wurtzite ZnO (P63mc), vacancy of O next to a vacancy of Zn, charge 0 / r²SCAN (remark: such values missed their lab check, which had only other elements) / Zn 2p binding energy shift from the defect-free crystal in the initial-state approximation, for one atom 2.9 Å from the defect centre (lower value of 2 site types at this distance) 1.10 eV / initial-state ΔE_B(Zn 2p) w.r.t. perfect crystal (avg. of 2 atoms at r = 2.9 Å from defect center, higher-valued of 2 site types at this r) 1.27 eV / ΔE_B(Zn 2p) w.r.t. perfect bulk (initial-state approx., 1 atom, 3.1 Å from defect center) -0.23 eV / initial-state E_B(defective) − E_B(pristine) for Zn 2p, averaged over 2 atoms 3.3 Å from the defect center -0.35 eV / ΔE_B(Zn 2p) w.r.t. perfect bulk (initial-state approx., 1 atom, 3.4 Å from defect center) -0.35 eV / initial-state E_B(defective) − E_B(pristine) for Zn 2p, averaged over 2 atoms 3.8 Å from the defect center -0.43 eV
monoclinic InGaZnO4 (P2/m, no. 10), F–N defect pair (F_O–N_O), Ga and Zn in ordered rows, defect charge 0, first O site: O–Ga 1.88–2.15 Å (×2), O–Zn 1.97 Å (×2), second O site: O–Ga 1.89–1.90 Å (×2), O–Zn 1.99–2.34 Å (×2) / r²SCAN (remark: such values missed their lab check, which had only other elements) / ΔE_B(Zn 2p) w.r.t. perfect bulk (initial-state approx., 1 atom, 1.6 Å from defect center) 0.07 eV / ΔE_B(Ga 2p) w.r.t. perfect bulk (initial-state approx., 1 atom, 1.8 Å from defect center) -0.08 eV / ΔE_B(Ga 2p) w.r.t. perfect bulk (initial-state approx., 1 atom, 2.7 Å from defect center) 0.43 eV / ΔE_B(Zn 2p) w.r.t. perfect bulk (initial-state approx., 1 atom, 2.8 Å from defect center) 0.37 eV / ΔE_B(Ga 2p) w.r.t. perfect bulk (initial-state approx., 1 atom, 2.9 Å from defect center) -0.26 eV / ΔE_B(Zn 2p) w.r.t. perfect bulk (initial-state approx., 1 atom, 3.0 Å from defect center) -0.13 eV